r2SCAN on HSE06 geometries gives a nearest-neighbor C_Al–N_O pair in alpha-Al2O3 (charge +1, spin 1/2, about C1 symmetry, nucleus: O with 4 Al at 1.84 to 2.03 Å, 2.79 Å from the atom with the most spin) (remark: this charge is never the stable one; in a test radical the isotropic part was over 25% off the all-electron value) an isotropic ¹⁷O hyperfine coupling a of -4.63 MHz and an axial ¹⁷O hyperfine coupling b (A∥ = a + 2b) of -4.15 MHz.
DD-PBE0 on HSE06 geometries gives As on Si's site next to interstitial H in α-quartz SiO2 (space group P3221) (charge +1, spin 1/2, about C1 symmetry, nucleus: O with 1 Si at 1.65 Å and 1 As at 1.72 Å, 1.72 Å from the atom with the most spin) (remark: this charge is never the stable one) an isotropic ¹⁷O hyperfine coupling a of -46.0 MHz, an axial ¹⁷O hyperfine coupling b (A∥ = a + 2b) of -7.87 MHz, a quadrupole coupling eQVzz/h of ¹⁷O of -8.57 MHz and a net spin on the atom (in its Voronoi cell) of 0.039 electrons.
r2SCAN on HSE06 geometries predicts that Fe_i in monoclinic HfO2 (charge +1, spin 3/2, about Ci symmetry, nucleus: O with 4 Hf at 2.17 to 2.27 Å, 2.61 Å from the atom with the most spin, mean of 2 alike) (remark: in a test radical the isotropic part was over 25% off the all-electron value) has an isotropic ¹⁷O hyperfine coupling a of -6.68 MHz and an axial ¹⁷O hyperfine coupling b (A∥ = a + 2b) of -1.67 MHz.